Q: What does r2SCAN molecular dynamics give for one impact of a neutral 25 eV H atom on (100) face of TiN with no adsorbed species (incident along the normal, aimed at a point 0.1 Å from the highest Ti atom, on a line that passes 0.10 Å from Ti 0.2 Å below the top and 0.10 Å from N 2.2 Å below the top, slab at 0 K) (remark: not checked against measurements; the pseudopotentials make the closest collision's repulsion too high; one trajectory, not a mean; leaves out the loss to the electrons, which may be larger)?
A: The kinetic energy of the scattered H is 23.46 eV, the H energy retention on reflection is 93.8 %, the H reflection angle (from the surface normal) is 21 deg and the angular deflection of the scattered hydrogen from its initial direction is 159 deg.